Computed values

Task: estimate the LDA result for copper silver iridium bromide (CuAgIrBr₆) [R3] (remark: doubtful: it includes the strain energy of another functional's geometry).
Answer: ΔH_mix relative to Ag₂IrBr₆ (R-3) and Cu₂IrBr₆ (R-3) 4.167 meV atom⁻¹